Ru at the Σ7 (321)[-111] symmetric tilt grain boundary in fcc Ir, substituting for Ir, 3.62 solute atoms per nm² / DFT-r2SCAN (remark: the solute's site lies off the boundary plane) / shortest Ru-Ir contact: 2.59 Å / net atomic charge of the Ru solute from Bader analysis: 0.38 e / GB expansion along the plane normal, referenced to the clean GB: -0.02 Å